{"compound": "CaSc2O4 (calcium scandate)", "space_group": "Pnma", "method": "a fit to the RPA's screening (on r2SCAN's bands)", "range-separation parameter [Å⁻¹]": 1.46}
{"compound": "Bi4Te5S", "space_group": "R-3m", "method": "a fit to the RPA's screening (on r2SCAN's bands)", "range-separation parameter [Å⁻¹]": 1.16}
{"compound": "rhombohedral perovskite BiAlO3", "method": "a fit to the RPA's screening (on r2SCAN's bands)", "range-separation parameter [Å⁻¹]": 1.42}
{"compound": "perovskite calcium stannate", "method": "a fit to the RPA's screening (on r2SCAN's bands)", "range-separation parameter [Å⁻¹]": 1.44}
{"compound": "Mg5Se4S", "space_group": "Immm", "method": "a fit to the RPA's screening (on r2SCAN's bands)", "range-separation parameter [Å⁻¹]": 1.24}
{"compound": "C6ON4", "space_group": "P2_1/c", "method": "a fit to the RPA's screening (on r2SCAN's bands)", "range-separation parameter [Å⁻¹]": 1.32}
{"compound": "Ag3TaS4", "space_group": "P-43m", "method": "a fit to the RPA's screening (on r2SCAN's bands)", "range-separation parameter [Å⁻¹]": 1.20}
{"compound": "AgZn2BO4", "space_group": "I-42m", "method": "a fit to the RPA's screening (on r2SCAN's bands)", "range-separation parameter [Å⁻¹]": 1.49}